When a GaAl2N3(10-10) slab [P31m] (film 9.4 angstroms in thickness) is calculated with EV93, the ionization energy is 5.30 eV.
We ran HSEsol on a 2D slab of LaHI2 and found that its ionization energy is 7.06 eV.